Computed values

At the r2SCAN-D4//ωB97X-D3(BJ) level, gaseous C2Cl4 (name: tetrachloroethylene) shows an adiabatic ionization energy of 8.80 eV.

According to a collision-limit estimate on PBE0-D3(BJ), the gas-phase reaction CoCl2(NCMe) → CoCl2 + MeCN (NCMe: acetonitrile) (remark: not checked against measurements) has an upper-bound log10 k(p→∞) at 200 °C, with k in s⁻¹ of 6.3, an upper-bound log10 k(p→∞) at 300 °C, with k in s⁻¹ of 8.0 and an upper-bound log10 k(p→∞) at 400 °C, with k in s⁻¹ of 9.1.